Calculated properties

With DFT-PBEsol, we obtain for the band of the antisymmetric deformation of CH3 bonded to Si (4 modes per cell) at the reacting site after the step O-H* + SiMe3(NC4H8) → O-SiMe2(NC4H8)* + CH4 on SiO$_{2}$(101) (α-cristobalite, 4.9 single silanols/nm²) (1.6 nm² surface cell) (remark: not checked against measurements; the product may have lower forms) an infrared intensity (per cell, field normal to the surface) of 12 km/mol.